1. SiCl2F adsorbed on Si-terminated ZrSi2(021) (axes c < a < b): optB88-vdW//rev-vdW-DF2 (remark: the same calculation in rev-vdW-DF2 missed its lab check) formation energy (against HF(g), SiH4(g), HCl(g) and H2(g)) -4.03 eV
2. intermediate in the aqueous oxidation of the Si-Ge bond of Si(GeH3)F2-GeH3 (a cluster model of SiGe) by H2O2, 3 further explicit waters, etchant at 1 mol/L, multistep oxidation; at this point: adduct: ωB97M-V/SMD//B3LYP-D4 Si-Ge Wiberg bond order (bond to the leaving group) 0.88, intrinsic atomic orbital charge on the central Si 1.24 e, intrinsic atomic orbital charge on the leaving Ge 0.14 e, Si-O Wiberg bond order (new bond) 0.48
3. NiAs-type nickel antimonide, cell and coordinates from the r²SCAN meta-GGA: HSE06 + Boltzmann transport with a constant relaxation time (remark: the same calculation in r2SCAN missed its lab check on Hall coefficients for a constant mean free path; the mean Hall coefficient's sign depends on the scattering that is assumed) ordinary weak-field Hall coefficient at 295 K (negative if electron-like) (field along a) 0.938 ×10⁻¹⁰ m³/C, ordinary weak-field Hall coefficient at 295 K (negative if electron-like) (field along c) -0.429 ×10⁻¹⁰ m³/C, ordinary weak-field Hall coefficient at 295 K (negative if electron-like) (averaged over directions) 0.482 ×10⁻¹⁰ m³/C
4. gaseous CHF2, name: difluoromethyl radical: ωB97M-V//ωB97X-D3(BJ) adiabatic ionization energy 8.59 eV, adiabatic electron affinity 0.75 eV
5. amorphous TiO2 with 4.1 OH per nm², reaction C5H7O2* + H2 → Hacac + H* at a full inhibitor layer of acetylacetone (enol) (bound by Hacac + OH* → C5H7O2* + H2O; 2.0 per nm²), 1.46 nm² cell: r2SCAN+rVV10 (remark: this method missed its lab check on layers' densities and losses; one patch of a glass that a learned potential made) activation barrier (from the adsorbed state) 1.64 eV, transition-state energy (relative to the separated reactants) 1.50 eV, reaction energy (from the separated reactants to the adsorbed products) 1.48 eV, reaction energy (from the separated reactants to the separated products) 2.29 eV, desorption energy of the gaseous product 0.81 eV
6. Al(C2H5)2(acac) adsorbed on Al/Co-terminated CoAl(110), acac: acetylacetonate: rev-vdW-DF2 (remark: this method missed its lab check on binding energies; the program warned about an electronic state) harmonic free energy of adsorption at 10 Pa (200 °C) -0.30 eV, harmonic free energy of adsorption at 10 Pa (300 °C) 0.05 eV, harmonic free energy of adsorption at 10 Pa (400 °C) 0.39 eV
7. α-cristobalite SiO2(101) with 4.9 single silanols per nm², band of the O-H stretch of weakly hydrogen-bonded OH bonded to Si (2 modes per cell) at the reacting site before the step O-H* + SiMe3Cl → O-SiMe2Cl* + CH4, 1.6 nm² cell: rev-vdW-DF2 (remark: such values missed their lab check in r2SCAN+rVV10) harmonic wavenumber (intensity-weighted mean) 3539 cm-1
8. AlH(NCO) + H⁻ channel of DEA to gaseous AlH2(NCO): PBE0-D3(BJ)//ωB97X-D3(BJ) (remark: not checked against measurements) thermochemical threshold energy at 0 K 2.80 eV
9. aluminum arsenide (AlAs), substitutional gallium impurity at the aluminum site, electrically neutral: DFT-r2SCAN on-site force constant of Ga (in any direction) 9.3 eV/Å²
10. Sc-O bond-breaking step in wet etching of Sc2O3 (modeled by the ScF2(H2O)-OSc(OH)2(H2O) cluster) by liquid water, extra explicit H2O: 3, medium: pure water, reaction: hydrolysis: ωB97M-V/SMD//B3LYP-D4 (remark: this method missed its lab check; the metal has fewer neighbors than in many solids, so may react far more easily than its film; the metal may hold too few waters; ωB97M-V's barriers on metals are below measured ones; forms with a further bridge, which can be much lower, were left out) gas-phase electronic part of the Gibbs energy barrier at 25 °C 63.1 kJ/mol, continuum solvation part of the Gibbs energy barrier at 25 °C -10.5 kJ/mol, zero-point part of the Gibbs energy barrier at 25 °C 1.0 kJ/mol, thermal enthalpy part of the Gibbs energy barrier at 25 °C -3.6 kJ/mol, entropic (-TΔS) part of the Gibbs energy barrier at 25 °C 6.7 kJ/mol
11. reaction MoH2(Cp)* → MoH(Cp)* + H* on Mo/N-terminated β-Mo2N(001): harmonic transition-state theory on rev-vdW-DF2 (remark: this method missed its lab check on barriers) log10 of the forward rate constant in s⁻¹ (200 °C) 9.3, log10 of the forward rate constant in s⁻¹ (300 °C) 10.0, log10 of the forward rate constant in s⁻¹ (400 °C) 10.5, log10 of the backward rate constant in s⁻¹ (300 °C, per site at unit coverages) 10.7
12. gaseous Ta(O)Me3, name: trimethyloxotantalum: ωB97X-D3(BJ) Ta-O distance 1.711 Å, Ta-C distance (center to ligand) 2.156 Å, C-Ta-C angle 111 degrees, C-Ta-O angle 108 degrees